When the reaction N-H* + MoCl5 → N-MoCl4* + HCl at a full inhibitor layer of benzotriazole (bound by benzotriazole + NH2* → C6H4N3* + NH3; 3.4 per nm²) on amorphous Si₃N₄, surface groups: 4.3 NH₂/nm² + 4.3 NH/nm² (1.16 nm² cell, gas at 10 Pa) is calculated with transition-state theory on HSE06-D3(BJ)//r2SCAN+rVV10 (remark: not checked against measurements; a higher saddle may lie on the way; an unconfirmed saddle; its edge-sharing tetrahedra may be unusually reactive; one patch of a glass that a learned potential made; other bonds change too; the by-product is still bonded; the slab has a lower form; with estimated vibrations), the log10 of the site-normalised net rate (s⁻¹) at 250 °C, parallel reactions not considered is -20.2, the log10 of the site-normalised net rate (s⁻¹) at 400 °C, parallel reactions not considered is -16.2 and the log10 of the site-normalised net rate (s⁻¹) at 550 °C, parallel reactions not considered is -13.6.